DFT results

bare Ir(111), band of the C-H stretch of CH3 bonded to N (the lower in wavenumber of 2 such; 2 modes per cell) at the reacting site after the step SiMe3* → SiMe2* + Me* (earlier: SiMe3(NMe2) dissociates at its bond to NMe2), 1.0 nm² cell / r2SCAN+rVV10 (remark: such values missed their lab check in r2SCAN+rVV10; the product may have lower forms) / intensity-weighted band centre (harmonic): 2840 cm-1 / anharmonic frequency (Morse estimate): 2675 cm-1 / harmonic wavenumber with deuterium substituted for hydrogen: 2061 cm-1
clean silicon (111)-2×2 with adatoms, band of the antisymmetric Si-Cl stretch of Cl bonded to Si (one mode per cell) at the reacting site after the step SiH2Cl2(g) → SiHCl2* + H* (at an adatom and the nearest rest atom (bare Si and bare Si)), cell area 1.5 nm² / PBEsol (remark: the product may have lower forms) / harm. freq.: 554 cm-1